Simulation summary

r²SCAN predicts that monoclinic La-Ga compound La5Ga (space group C2/m) has an average Bader volume of La of 34.9 Å3 and an average Bader volume of Ga of 32.4 Å3.
r²SCAN gives tetragonal francium bismuth fluoride (FrBi4F13) (space group I-4) an average Bader volume of Fr of 36.0 Å3, an average Bader volume of Bi of 17.4 Å3 and an average Bader volume of F of 14.2 Å3.
r2SCAN+rVV10 gives tetragonal silver scandium telluride (AgScTe2) (space group P-4m2) an average Bader volume of Ag of 24.3 Å3, an average Bader volume of Sc of 12.8 Å3 and an average Bader volume of Te of 43.8 Å3.
r2SCAN+rVV10 gives triclinic NaCmCl4 (space group P-1) an average Bader volume of Na of 9.5 Å3, a ⟨V_Bader⟩(Cm) of 18.9 Å3 and an average Bader volume of Cl of 30.9 Å3.
r2SCAN+U predicts that TlNpNbO6 (space group P-31c) has an average Bader volume of Tl of 31.6 Å3, an average Bader volume of Np of 14.5 Å3, an average Bader volume of Nb of 9.3 Å3 and an average Bader volume of O of 16.6 Å3.
r2SCAN+U gives monoclinic calcium manganese vanadium oxide (CaMn3V4O12) (space group C2/m) an average Bader volume of Ca of 11.2 Å3, an average Bader volume of Mn of 9.1 Å3, an average Bader volume of V of 7.1 Å3 and an average Bader volume of O of 11.3 Å3.
r2SCAN+rVV10 predicts that triclinic C22H30MgN4O12 (space group P-1) has an average Bader volume of N of 12.8 Å3, an average Bader volume of H of 4.7 Å3, an average Bader volume of Mg of 4.6 Å3, an average Bader volume of C of 8.8 Å3 and an average Bader volume of O of 17.2 Å3.
r²SCAN gives tetragonal Ti-Pd-Al compound Ti3PdAl4 (space group P4/mmm) an average Bader volume of Ti of 13.1 Å3, an average Bader volume of Pd of 21.4 Å3 and an average Bader volume of Al of 16.1 Å3.